Simulation summary

Crystal & Symmetry & System & Method & Remark & Thermoelectric power at 300 K and a carrier density of 1e+18 cm⁻³ [uV/K] & Thermoelectric power at 300 K and a carrier density of 1e+19 cm⁻³ [uV/K] & Thermoelectric power at 300 K and a carrier density of 1e+20 cm⁻³ [uV/K] & Thermoelectric power at 300 K and a carrier density of 1e+21 cm⁻³ [uV/K] \\
\hline
tantalum trisulphide (TaS$_{3}$) & No. 11 & conduction electrons & r²SCAN + SOC & The undoped crystal's own electrons and holes change the coefficient by 10 μV/K or more up to 10¹⁹ per cm³ at 300 K, up to 10²⁰ at 600 K and up to 10²⁰ at 900 K, and the second set's often at heavier doping and lower temperature too. Those values hang on the gap, and on giving electrons and holes the same relaxation time. r2SCAN usually makes a gap too narrow. HSE06 gives these bands a gap of 0.49 eV & -68 & -247 & -112 & -13 \\